Formula	Case	Functional	Result
the reactant complex of the gas-phase ligand exchange Sc(acac)3 + BH3 → ScH(acac)2 + BH2OC(CH3)(CHC(CH3)(O))	singlet; acac: acetylacetonate	ωB97X-D3(BJ)	boron–oxygen distance for the bond that the reaction forms 3.23 Å; Mayer bond order of the B–O bond formed in the reaction 0.02
intermediate in the aqueous cleavage of the B-O bond of B(OH)2-OSi(OH)3 (a cluster model of borosilicate glass) by F⁻	4 further explicit waters, etchant at 1 mol/L, associative path; at this point: adduct	B3LYP-D4/C-PCM	r(B–O_leaving) 1.453 Å; new B–F bond length 1.439 Å; angle between the newly formed bond and the leaving-group bond 108 °